Computed values

[GGA-PBEsol] ordered Si0.5Ge0.125Sn0.375 (P2), -1.2% uniaxial strain along [001] (remark: without LO-TO splitting): highest-frequency Γ mode without LO–TO splitting = 419 1/cm
[LAK] RhPt4Al5 (P4/mmm): DOS within ~0.2 eV of E_F = 0.372 states/eV per atom
[r²SCAN] SrNbO3 (I4/mcm): unit-cell parameter a = 5.683 Å, lattice constant c = 8.109 Å, crystal density = 5.795 g/cm³, average nearest-neighbor distance = 2.158 Å
[r²SCAN] Mg6ZnO7 (R-3m): harmonic average of the effective mass of holes over crystal directions = 1.647 m₀